Calculated properties

## AuAlSe₂ (Ibam)
HSE06 results
theoretical energy gap: 2.10 eV